## (010) Ge9C surface [Cm, #8], film 5.8 angstroms in thickness
DFT (r2SCAN) results
work function Φ: 4.97 eV

## PdAu2In6 [Immm], (001) surface, 20.6 Å film
DFT (PBEsol) results
work function Φ: 4.38 eV

## La4GeP2 [Cmcm], (010) surface, 13.7 Å film
hybrid DFT (HSE06) results
work function Φ: 2.77 eV

## Mg2Sc2Ir4B [I4/mmm], (101) surface, 14.0 Å film
hybrid DFT (HSE06) results
work function Φ: 4.09 eV

## (100) V5Ga3 surface [I-4m2, #119], film 7.3 angstroms in thickness
hybrid DFT (HSE06) results
work function Φ: 4.41 eV

## (010) Ta3Nb2VC6 surface [C2/m, #12], film 14.0 angstroms in thickness
hybrid DFT (HSE06) results
work function Φ: 3.74 eV

## (110) Sr2Ca surface [I4/mmm, #139], film 11.6 angstroms in thickness
hybrid DFT (HSE06) results
work function Φ: 2.59 eV

## TiAgZnIn [P4mm], (110) surface, 4.2 Å film
DFT (PBEsol) results
work function Φ: 4.23 eV

## Ba2Ag [P-3m1], (10-10) surface, 4.1 Å film
r2SCAN+SOC results
work function Φ: 2.33 eV

## (100) BaAu2GaAl surface [P4/nmm, #129], film 9.2 angstroms in thickness
optB86b-vdW results
work function Φ: 3.65 eV

## (001) ZrTiSn surface [P4/nmm, #129], film 7.7 angstroms in thickness
HSE12 results
work function Φ: 3.60 eV

## Y2Ge5 [Pmmn], (100) surface, 9.7 Å film
vdW-DF3-opt1 results
work function Φ: 4.12 eV

## Y2PdAs2 [P63mc], (10-10) surface, 14.7 Å film
r2SCAN+D3(BJ) results
work function Φ: 3.55 eV

## IrPt3Sb8 [R-3], (0001) surface, 11.2 Å film
DFT (r2SCAN) results
work function Φ: 4.59 eV

## (100) ScPd7As2 surface [I4/mmm, #139], film 4.0 angstroms in thickness
r2SCAN+D3(BJ) results
work function Φ: 4.44 eV

## (10-10) Ca3MnGa3Ge2 surface [P-62m, #189], film 18.1 angstroms in thickness
hybrid DFT (HSE06) results
work function Φ: 2.93 eV